crystal & space group & case & functional & remark & result & observed \\
\hline
CuAlTe2 & I-42d & +3% biaxial strain in the (100) plane & DFT-HSE06 & - & computed smallest direct gap 1.992 eV; E_strain 10.56 meV/atom; ⟨σ∥⟩ (tension positive) 1.978 GPa & unstrained CuAlTe2 (chalcopyrite, I-42d): band gap 2.06 eV (300 K) \\
Al₄BAs₃Sb₂ & Cm, no. 8 & - & DFT-r2SCAN & - & computed smallest direct gap 0.982 eV & - \\
B₃N₂As & I-4m2, no. 119 & under uniaxial strain of +2.25% in the [110] direction, other dimensions fixed & DFT-HSE06 & - & computed smallest direct gap 1.996 eV & - \\
Th₂N₂Se & P-3m1, no. 164 & -1% strain applied along the [1-100] axis & DFT-PBEsol & - & computed smallest direct gap 1.483 eV & - \\
3R-AgAlO₂ & - & (0001) biaxial strain, ε = +0.8% & r2SCAN0 & - & computed smallest direct gap 5.249 eV & - \\
Sr₂Zn₂OSe₂F₂ & I4/mmm, no. 139 & - & WC & - & computed smallest direct gap 2.153 eV & - \\
RaSrSTe & R3m & +1% uniaxial strain along [0001] & B3LYP & - & computed smallest direct gap 3.438 eV & - \\
magnesium zinc cadmium telluride (MgZnCd₅Te₇) & Cm, no. 8 & 2 GPa & DFT-PBEsol & - & computed smallest direct gap 1.038 eV & - \\
AlBN2 & P-4m2 & at 5 GPa & DFT (LDA) & - & computed smallest direct gap 2.992 eV & - \\
nickel platinum silver oxide (NiPtAg₂O₄) & P2/m, no. 10 & - & DFT-PBEsol & doubtful: the gap is so narrow that the bands may be crossed or inverted & computed smallest direct gap 0.457 eV & - \\
BiSb₃Se₆ & Pm, no. 6 & - & PBE0-1/3 & - & computed smallest direct gap 1.203 eV & - \\
GeS₂ & I-42d, no. 122 & +2.4% strain applied along the [110] axis & DD-RSH-CAM & - & computed smallest direct gap 4.405 eV & - \\